Computed values

dielectric-dependent range-separated hybrid r2SCAN run on a vacancy of B beside a vacancy of N in free-standing monolayer h-BN (remark: the conduction band edge is a weakly bound state; an unsure charge correction; such values missed their lab check) finished: transition level ε(-2/-1) measured down from the CBM = 0.10 eV
transition-state theory on rev-vdW-DF2//r2SCAN+rVV10 run on bare Co(0001), HfCl4 adsorbed on a full inhibitor layer of butanal (bound by butanal → C4H7O* + ½ H2; 6.1 per nm²), less one molecule per cell,, 1.47 nm² cell, gas at 10 Pa (remark: not checked against measurements; the reference layer relaxed to a lower form; with estimated vibrations) finished: lg θ_eq for molecular adsorption at 250 °C, with no reactions considered = -11.9
detailed balance with unit sticking on optB88-vdW//rev-vdW-DF2 run on cyclo[CH2CH2CH2CH2CH2CH2CHCH] adsorbed on Al/Ir-terminated IrAl(110) (remark: the same calculation in rev-vdW-DF2 missed its lab check on binding energies) finished: log10 of the thermal desorption rate constant k_des in s⁻¹ at 200 °C = 2.3, log10 of the thermal desorption rate constant k_des in s⁻¹ at 300 °C = 5.0, log10 of the thermal desorption rate constant k_des in s⁻¹ at 400 °C = 6.9
ωB97X-D3(BJ) run on gaseous B(CF3)2⁺, singlet, rearranged, cation of: bis(trifluoromethyl)boron finished: stockholder (Hirshfeld) charge on B = 0.21 e
r2SCAN run on a-InGaZnO (In:Ga:Zn = 2:2:1), Zn atom (bonded to 6 O; to 5 O without the defect; 2.59 Å from the defect) at interstitial H (charge +1; as a hydroxyl; nearest metals Zn at 2.4 Å, Zn at 2.6 Å, In at 2.7 Å, In at 2.7 Å and In at 2.8 Å) (remark: such values missed their lab check; a learned potential made the glass) finished: C_Q (e²qQ/h) of ⁶⁷Zn = -14.3 MHz, asymmetry parameter of the nuclear quadrupole interaction = 0.49
HSE06 (relaxed in HSE06) run on single Cl-for-O substitution in an amorphous oxide with cation composition In:Ga:Zn = 1:1:2, E_F = E_C, referenced to ½Cl2 and ½O2, O site with neighbors Zn (1.93 Å), Zn (2.01 Å), In (2.08 Å) and Zn (2.11 Å) in the pristine host (remark: a learned potential made the glass; not checked against measurements; one site in one model; the ion has left its site, so it's more like an interstitial near a neutral vacancy) finished: defect formation energy E^f[X^q] for q = -1 = 1.89 eV
B2GP-PLYP-D3(BJ)//ωB97X-D3(BJ) run on gaseous LaCl3(NHMe2), name: trichloro(dimethylamine)lanthanum (remark: not checked against measurements) finished: IE_v = 10.44 eV, adiabatic ionization potential (cation consists of loosely bound fragments) = 8.94 eV, EA_vert = 0.10 eV, EA (adiabatic) = 0.60 eV, vertical detachment energy (VDE) of the anion = 1.21 eV
r2SCAN+rVV10 run on XeF2 adsorbed on single-layer WSe2 without a substrate, molecular adsorption, coverage 0.66 nm⁻² finished: deformation energy of the surface = 0.00 eV, ΔE_def of the adsorbate = 0.00 eV, interaction term of the adsorption energy, with adsorbate and surface in their deformed geometries = -0.28 eV, nonlocal dispersion component of E_ads = -0.19 eV, zero-point vibrational energy difference upon adsorption = 0.01 eV, highest normal-mode wavenumber of the adsorbate in the harmonic approximation = 535 cm⁻¹